{"formula": "Fr2AmCl8", "sg": "C2/m", "xc": "r2SCAN+rVV10", "effective mass of electrons [mₑ]": 28.00}
{"formula": "Zn9GaAl2", "sg": "P4/mmm", "xc": "r²SCAN", "reflection dip wavelength λ_dip [nm]": 530, "reflectance at the dip [%]": 74}